Within B1WC, Lu4Si3GeO14 [R-3m] is found to have an onset of strong absorption (10 per μm) of 7.242 eV, a reflectance at 589 nm of 9.974 %, a refractive index at 589 nm of 1.923, an extinction coefficient at 589 nm of 0.000, a refractive index at 193 nm of 2.279 and an extinction coefficient at 193 nm of 0.001.
NbCo3Si4 [R3, #146] was studied in DFT-PBEsol, where its formation energy equals -0.5 eV per atom.
YPd2Al3 [P6/mmm, #191] (at the lattice parameters of UPd2Al3) was studied in DFT-PBEsol, where its bulk modulus equals 128 GPa.
CoIrNi2Cu2 [C2/m, #12] was studied in MACE-MPA-0 (machine-learned potential), where its lowest optical phonon at the zone centre (negative if imaginary) equals 87.85 cm⁻¹.
Within MACE-MPA-0 (machine-learned potential), Sc4PtPd2Zn [R-3m] is found to have a formation energy of -0.9 eV per atom.
Within DFT-PBEsol, Co2Pd3Fe [Pmm2, #25] (uniaxially strained by -0.5% along [001]) (remark: doubtful) is found to have a longest distance from Co to its first shell of neighbours of 2.875 Å.
Within BEEF-vdW, Hf3ScP4 [P3m1, #156] is found to have a formation energy of -1.3 eV per atom.
Mn4Ni5 [I4/mmm, #139] was studied in DFT-r2SCAN (remark: not the ground state; doubtful), where its volume equals 10 Å³ per atom.
Within DFT-PBEsol, Nb5IrGa2 [I4/mmm] (remark: without LO-TO splitting) is found to have a highest zone-center phonon frequency of 246 cm⁻¹.
Ti3NbMn4 [Pmmm, #47] was studied in DFT-PBEsol, where its volume equals 13 Å³ per atom.
Within SevenNet-0 (machine-learned potential), Co5CuIn6 [Cmmm, #65] is found to have a shear modulus (Hill average) of 19.99 GPa, a Young's modulus (Hill average) of 56.89 GPa, a Poisson's ratio (Hill average) of 0.423, a longitudinal speed of sound in a polycrystal of 4.007 km/s, a transverse speed of sound in a polycrystal of 1.465 km/s and an elastic Debye temperature of 198.4 K.
YMnC [P42/mmc, #131] was studied in PET-OMat-S (machine-learned potential) (remark: not the ground state), where its bulk modulus equals 102 GPa.